DFT results

According to r2SCAN, the (11-20) face of Ga5P4As [R3m, rhombohedral] (3.9 Å slab) has an E_vac − E_VBM of 5.72 eV.

According to rev-vdW-DF2, a free-standing 2D crystal of Ga2SeS [R3m, rhombohedral] (number of layers: 3) (remark: doubtful) has an E_vac − E_VBM of 5.17 eV.